Computed values

yttrium disilicide [C2/m] by r²SCAN -> shortest Si–Si distance 2.36 angstrom, first-neighbor distance r(Y–Si) 2.94 angstrom
C14H17N5O [P-1] by r²SCAN+rVV10 -> first-neighbor distance r(C–H) 1.08 angstrom, shortest N–N distance 1.30 angstrom, first-neighbor distance r(C–N) 1.32 angstrom, first-neighbor distance r(O–N) 1.37 angstrom
MnP2O7 [P6_3/m] by r²SCAN+U -> first-neighbor distance r(P–O) 1.52 angstrom, first-neighbor distance r(Mn–O) 1.88 angstrom
Hf2SnB [P6_3/mmc] by r²SCAN -> first-neighbor distance r(Hf–B) 2.35 angstrom, first-neighbor distance r(Hf–Sn) 3.11 angstrom
FrS2AtO8 [C2/m] by r²SCAN -> first-neighbor distance r(S–O) 1.44 angstrom, first-neighbor distance r(At–O) 2.21 angstrom, first-neighbor distance r(Fr–O) 3.32 angstrom
Y4Rh3Au [P4/mmm] by r²SCAN -> first-neighbor distance r(Y–Rh) 2.97 angstrom, first-neighbor distance r(Y–Au) 3.02 angstrom
NaTaBr6 [R-3] by r²SCAN+rVV10 -> first-neighbor distance r(Ta–Br) 2.52 angstrom, first-neighbor distance r(Na–Br) 2.94 angstrom
CrV2O6 [P4_2/mnm] by r²SCAN+U -> first-neighbor distance r(V–O) 1.85 angstrom, first-neighbor distance r(Cr–O) 1.96 angstrom